DFT results

Task: estimate the r2SCAN+SOC result for Pt₂Cu₅Ni (I4/mmm, #139) ((100) in-plane biaxial strain of -2%) (remark: doubtful: the average over energy may be far from the value at the Fermi level itself, and can even change the other way).
Answer: near-Fermi-level density of states (DOS, window half-width ≈ 0.2 eV) 0.701 states/eV per atom

Task: estimate the LDA result for ordered CdSe₀.₅Te₀.₅ (P4/mmm, #123).
Answer: near-Fermi-level density of states (DOS, window half-width ≈ 0.2 eV) 0.377 states/eV per atom and Fermi-surface average of v_F 5.116 10⁵ m/s

Q: What does GGA-PBEsol give for LaPtSiN (P4/nmm, #129)?
A: The near-Fermi-level density of states (DOS, window half-width ≈ 0.2 eV) is 0.365 states/eV per atom, the G_H is 70.58 GPa, the polycrystalline Young's modulus (Hill) is 184.4 GPa, the elastic constant C11 is 209.9 GPa, the elastic constant C12 is 115.6 GPa and the elastic constant C13 is 120.6 GPa.

Q: What does r²SCAN give for Ni5GeSi (P4/mmm)?
A: The near-Fermi-level density of states (DOS, window half-width ≈ 0.2 eV) is 0.257 states/eV per atom.

Task: estimate the r²SCAN result for W₃VC₄ (P6̄m2, #187).
Answer: near-Fermi-level density of states (DOS, window half-width ≈ 0.2 eV) 0.362 states/eV per atom

Q: What does r²SCAN give for SrLaPt₂Ga₂ (P3̄m1, #164)?
A: The near-Fermi-level density of states (DOS, window half-width ≈ 0.2 eV) is 0.588 states/eV per atom, the ħω_p (directional average) is 4.620 eV, the Drude ħω_p (ab-plane component) is 5.103 eV, the intraband plasma frequency ω_p (E ∥ c) is 3.458 eV, the direction-averaged resistivity scaling figure of merit (ρ_0λ) is 14.26 10⁻¹⁶ Ω m² and the resistivity–mean free path product in the basal plane is 12.52 10⁻¹⁶ Ω m².

Task: estimate the OFR2 result for ScTi₃N₄ (Pm3̄m, #221) (with the lattice vectors of ScHf₃N₄).
Answer: near-Fermi-level density of states (DOS, window half-width ≈ 0.2 eV) 0.501 states/eV per atom

Task: estimate the r²SCAN result for LaNiAgGa (R3m, #160).
Answer: near-Fermi-level density of states (DOS, window half-width ≈ 0.2 eV) 0.691 states/eV per atom and Fermi-surface average of v_F 3.796 10⁵ m/s

Q: What does HSE06 give for LuAgO (P4/nmm)?
A: The near-Fermi-level density of states (DOS, window half-width ≈ 0.2 eV) is 0.152 states/eV per atom, the G_H is 28.89 GPa, the polycrystalline Young's modulus (Hill) is 76.74 GPa, the elastic constant C11 is 124.5 GPa, the elastic constant C12 is 76.20 GPa and the elastic constant C13 is 40.90 GPa.

Task: estimate the HSE06 result for Ti₅Rh (P4/mmm, #123).
Answer: near-Fermi-level density of states (DOS, window half-width ≈ 0.2 eV) 0.793 states/eV per atom

Task: estimate the HSE06 result for Cu2STe (P-4m2) (+0.8% biaxial strain in the (100) plane).
Answer: near-Fermi-level density of states (DOS, window half-width ≈ 0.2 eV) 0.441 states/eV per atom and Fermi-surface average of v_F 6.084 10⁵ m/s

Q: What does r²SCAN give for TiGeSi (C2/c)?
A: The near-Fermi-level density of states (DOS, window half-width ≈ 0.2 eV) is 0.347 states/eV per atom, the ħω_p (directional average) is 5.199 eV and the direction-averaged resistivity scaling figure of merit (ρ_0λ) is 12.78 10⁻¹⁶ Ω m².

Q: What does LDA give for TiSnO (P3m1) (on the lattice of HfSnO)?
A: The near-Fermi-level density of states (DOS, window half-width ≈ 0.2 eV) is 0.829 states/eV per atom and the Fermi-surface average of v_F is 3.225 10⁵ m/s.

Q: What does GGA-PBEsol give for BaCaRh₂Ge₂ (P4mm, #99)?
A: The near-Fermi-level density of states (DOS, window half-width ≈ 0.2 eV) is 0.598 states/eV per atom, the G_H is 28.20 GPa, the polycrystalline Young's modulus (Hill) is 67.90 GPa, the elastic constant C11 is 123.8 GPa, the elastic constant C12 is 45.44 GPa and the elastic constant C13 is 26.19 GPa.

Q: What does r²SCAN give for Ta₈MnMo (P1̄, #2) (P = 2.5 GPa)?
A: The near-Fermi-level density of states (DOS, window half-width ≈ 0.2 eV) is 0.870 states/eV per atom.

Task: estimate the r2SCAN+rVV10 result for ZrVSe₂Te₂ (P3m1, #156).
Answer: near-Fermi-level density of states (DOS, window half-width ≈ 0.2 eV) 0.467 states/eV per atom, spin polarisation in the vicinity of the Fermi level 62.44 % and max. atomic spin moment m_s 1.586 μB

Task: estimate the GGA-PBEsol result for Sb₂Al₂N₃P (P3m1, #156).
Answer: near-Fermi-level density of states (DOS, window half-width ≈ 0.2 eV) 0.341 states/eV per atom

Q: What does LDA give for CuVO₃ (Cmcm, #63)?
A: The near-Fermi-level density of states (DOS, window half-width ≈ 0.2 eV) is 0.285 states/eV per atom.

Task: estimate the r2SCAN+D3(BJ)-ATM result for TaTi₂Mo₃Al₂ (C2, #5).
Answer: near-Fermi-level density of states (DOS, window half-width ≈ 0.2 eV) 1.042 states/eV per atom

Q: What does rev-vdW-DF2 give for LaNiPdAs₂ (I4̄m2, #119) ((110) in-plane biaxial strain of +1.5%)?
A: The near-Fermi-level density of states (DOS, window half-width ≈ 0.2 eV) is 0.447 states/eV per atom, the total energy per atom referenced to zero strain is 3.503 meV atom⁻¹ and the mean in-plane stress σ_∥ (positive = tensile) is 1.851 GPa.

Q: What does LDA give for antiperovskite Sc3InN (Pm-3m) (-2% uniaxial strain along [111])?
A: The near-Fermi-level density of states (DOS, window half-width ≈ 0.2 eV) is 0.434 states/eV per atom, the total energy per atom referenced to zero strain is 4.781 meV atom⁻¹ and the tension-positive uniaxial stress is -4.526 GPa.

Task: estimate the WC result for InB3P2Sb2 (P3m1).
Answer: near-Fermi-level density of states (DOS, window half-width ≈ 0.2 eV) 0.138 states/eV per atom

Task: estimate the PBEsol+SOC result for LuAu5 (F-43m).
Answer: near-Fermi-level density of states (DOS, window half-width ≈ 0.2 eV) 0.482 states/eV per atom

Q: What does HSE06 give for TaHfMo₂P₄ (Amm2, #38)?
A: The near-Fermi-level density of states (DOS, window half-width ≈ 0.2 eV) is 0.230 states/eV per atom.

Q: What does WC give for TiNi₂Al₃ (P4/mmm, #123) (with the lattice vectors of CoNi₂Al₃)?
A: The near-Fermi-level density of states (DOS, window half-width ≈ 0.2 eV) is 0.458 states/eV per atom.

Q: What does mBEEF give for Zr2Cr3Ir (R-3m)?
A: The near-Fermi-level density of states (DOS, window half-width ≈ 0.2 eV) is 0.948 states/eV per atom.

Q: What does GGA-PBEsol give for MgHf₂Sn (P4/mmm, #123)?
A: The near-Fermi-level density of states (DOS, window half-width ≈ 0.2 eV) is 0.777 states/eV per atom, the Fermi-surface average of v_F is 4.359 10⁵ m/s, the G_H is 52.86 GPa, the polycrystalline Young's modulus (Hill) is 134.4 GPa, the elastic constant C11 is 140.7 GPa and the elastic constant C12 is 82.39 GPa.

Q: What does r2SCAN+SOC give for CoPt₂Pd (P4/mmm, #123)?
A: The near-Fermi-level density of states (DOS, window half-width ≈ 0.2 eV) is 0.863 states/eV per atom, the max. atomic spin moment m_s is 2.196 μB and the maximum on-site orbital magnetic moment (absolute value) is 0.072 μB.

Q: What does r²SCAN give for ScIr₂Al₃ (P6/mmm, #191)?
A: The near-Fermi-level density of states (DOS, window half-width ≈ 0.2 eV) is 0.557 states/eV per atom, the ħω_p (directional average) is 5.212 eV, the Drude ħω_p (ab-plane component) is 4.006 eV, the intraband plasma frequency ω_p (E ∥ c) is 7.029 eV, the direction-averaged resistivity scaling figure of merit (ρ_0λ) is 11.46 10⁻¹⁶ Ω m² and the resistivity–mean free path product in the basal plane is 14.14 10⁻¹⁶ Ω m².

Task: estimate the optB88-vdW result for LaGa₂ (Fd3̄m, #227).
Answer: near-Fermi-level density of states (DOS, window half-width ≈ 0.2 eV) 0.617 states/eV per atom

Task: estimate the HSE06 result for Sr₂NiAl (R3m, #160).
Answer: near-Fermi-level density of states (DOS, window half-width ≈ 0.2 eV) 0.697 states/eV per atom and Fermi-surface average of v_F 4.623 10⁵ m/s

Q: What does GGA-PBEsol give for Ru2PtIn (I4/mmm)?
A: The near-Fermi-level density of states (DOS, window half-width ≈ 0.2 eV) is 0.986 states/eV per atom, the Fermi-surface average of v_F is 3.010 10⁵ m/s, the G_H is 100.8 GPa, the polycrystalline Young's modulus (Hill) is 265.5 GPa, the elastic constant C11 is 352.3 GPa and the elastic constant C12 is 170.7 GPa.